First-principles data

| Formula | Case | Functional | Remark | Thermochemical onset at 0 K [eV] |
|---|---|---|---|---|
| gas-phase reaction of Hf(SH) with a free electron to produce Hf and the SH⁻ anion | - | r2SCAN-D4//ωB97X-D3(BJ) | not checked against measurements; an atom's spin-orbit lowering may be too small; the neutral has a lower form | 1.62 |
| gas-phase ion-pair formation e⁻ + ZrCpBr → ZrCp⁺ + Br⁻ + e⁻ | - | PBE0-D3(BJ)//ωB97X-D3(BJ) | not checked against measurements | 7.07 |
| dissociative electron ionisation of an isolated AlHF2 molecule into AlHF⁺, atomic fluorine and 2 outgoing electrons | - | r2SCAN-D4//ωB97X-D3(BJ) | not checked against measurements | 14.53 |
| gas-phase dissociative ionization e⁻ + iBu → iPr + CH2⁺ + 2 e⁻ | parent molecule: isobutyl radical | CCSD(T)//ωB97X-D3(BJ) | not checked against measurements | 14.43 |
| gas-phase ion-pair formation e⁻ + InMe3(PH3) → InMe2(PH3)⁺ + CH3⁻ + e⁻ | - | B2GP-PLYP-D3(BJ)//ωB97X-D3(BJ) | not checked against measurements | 7.96 |
| the gas-phase dissociative electron attachment e⁻ + PCl2 → PCl + Cl⁻ | - | r2SCAN-D4//ωB97X-D3(BJ) | not checked against measurements | -0.19 |
| the gas-phase dissociative ionization e⁻ + Ni(C2H4)(CO)2 → Ni(C2H4)(CO)⁺ + CO + 2 e⁻ | - | B2GP-PLYP-D3(BJ)//ωB97X-D3(BJ) | not checked against measurements; the double hybrid and the other functionals disagree | 10.25 |
| production of NH2⁻ plus In(NH2) by dissociative attachment of a free electron to vapor-phase In(NH2)2 | - | B2GP-PLYP-D3(BJ)//ωB97X-D3(BJ) | not checked against measurements | 0.48 |